First-principles data

| Compound | Symmetry | Functional | DD-r2SCANH minimum direct gap minus fundamental gap [eV] |
|---|---|---|---|
| rhombohedral perovskite CsGeBr3 | - | DD-r²SCANH with spin-orbit coupling | 0.00 |
| Ba2Mg(BO3)2 | R-3m | DD-r²SCANH with spin-orbit coupling | 0.06 |
| NaBiF4 | P3 | DD-r²SCANH with spin-orbit coupling | 0.42 |
| beta-Li3N | P6_3/mmc | DD-r²SCANH | 1.06 |
| B1 BaO | - | DD-r²SCANH with spin-orbit coupling | 0.00 |
| double perovskite Ba2InNbO6 | - | DD-r²SCANH with spin-orbit coupling | 0.06 |
| Ca2RhNbO6 | P2_1/c | DD-r²SCANH with spin-orbit coupling | 0.00 |
| LiB3CO3 | C2 | DD-r²SCANH | 0.74 |